First-principles data

[vdW-DF] SrCaYAgSe4 (space group P2/m): volume per atom = 28.0 A^3/atom
[optPBE-vdW] tetragonal CsNaSb(100) slab (space group I4/mmm), thickness t = 10.9 Å: average DOS within approximately ±0.2 eV of the Fermi level = 0.739 states/eV per atom
[HSE] tetragonal Ba₂AgZn₄Ge₃ (space group P4̄m2): average DOS within approximately ±0.4 eV of the Fermi level = 0.282 states/eV per atom
[r2SCAN-L] ZrPt4HgAu3 (space group Fmm2): average DOS within approximately ±0.4 eV of the Fermi level = 0.387 states/eV per atom
[HSE06+D3(BJ)] rhombohedral tantalum disulphide (space group R3̄m): average DOS within approximately ±0.4 eV of the Fermi level = 0.346 states/eV per atom
[LDA] tetragonal VCu₂Ni (space group I4̄m2) (remark: doubtful: it includes the strain energy of another functional's geometry): enthalpy of mixing ΔH_mix from the I4/mmm end members VNi₃ and VCu₃ = 67.18 meV/atom
[GGA-PBEsol] tetragonal WRu₅Si₄ (space group P4/mmm): elastic modulus C44 = 92.54 GPa, Poisson's ratio νH in the Hill approximation = 0.313
[GGA-PBEsol] triclinic BaSr₂CrF₈(110) slab (space group P1̄), thickness t = 10.6 Å: net magnetization = 0.33 Bohr magnetons per atom
[HSE] hexagonal Y₃PtAl₃Ge₂ (space group P6̄2m), neutral Ge vacancy (VGe), supercell size: 27 atoms: average DOS within approximately ±0.4 eV of the Fermi level = 0.303 states/eV per atom
[HSE] orthorhombic ordered MoS₀.₅Te₁.₅ (space group Pmn2₁), 2D form, 1L (remark: doubtful: it includes the strain energy of another functional's geometry): enthalpy of formation = -0.46 eV per atom
[HSE] triclinic La₄AlGa₃O₁₂ (space group P1̄): calculated band-gap energy = 5.78 eV
[r²SCAN] tetragonal SrCu₄Ga₄ (space group I4/m): volume per atom = 17.6 A^3/atom
[GGA-PBEsol] HfSnSSe3, neutral Se vacancy (site 3 of 3) in a sheet, 24-atom cell, from the pure elements: ΔEf = 0.93 eV
[GGA-PBEsol] Mg3Cu8In (space group P3m1): average DOS within approximately ±0.4 eV of the Fermi level = 0.361 states/eV per atom
[HLE17] trigonal Rh₅Te₈ (space group P3̄m1), P atom occupying a Te lattice site (PTe) (3-fold site), 1-in-16 replacement: average DOS within approximately ±0.4 eV of the Fermi level = 0.596 states/eV per atom
[HSE] monoclinic Ga₅AlPAs₅ (space group Cm), neutral As vacancy (VAs) (site 4 of 5), supercell size: 36 atoms: calculated widest gap in the density of states around EF = 0.793 eV, calculated energy separation between the highest filled and lowest empty states = 0.000 eV
[r²SCAN] HfRuPdGa (space group I-4m2), Ti substituting for Hf, 1 in 8: energy of substitution = 0.07 eV
[PET-OMat-S (machine-learned potential)] hexagonal Ca₃Mg₃In₂Ga (space group P6̄2m): enthalpy of formation = -0.35 eV per atom
[LDA] tetragonal YCu₂Ga₂ (space group P4/nmm): enthalpy of formation = -0.49 eV per atom
[r2SCAN+rVV10] monoclinic Ta₂Mo₂Se₇Te (space group Pm): average DOS within approximately ±0.4 eV of the Fermi level = 0.532 states/eV per atom
[N12] tetragonal Ti₅Pd₃(110) slab (space group P4/mmm), thickness t = 6.1 Å: average DOS within approximately ±0.2 eV of the Fermi level = 1.506 states/eV per atom
[HSE] Ba4MgCd3 (space group Im-3m): aggregate compressional wave velocity VP = 2.777 km/s, vt (polycrystal) = 1.709 km/s, Debye temperature ΘD from the average sound velocity = 164.3 K
[PBEsol+U] orthorhombic CsSc₂F₇ (space group Cmmm), Lu atom occupying a Sc lattice site (LuSc), 1-in-8 replacement: calculated widest gap in the density of states around EF = 5.483 eV, calculated energy separation between the highest filled and lowest empty states = 5.483 eV
[r²SCAN] rhombohedral La₄AsTe₃(101̄0) slab (space group R3̄m), thickness t = 3.8 Å: E_surf = 0.88 J/m²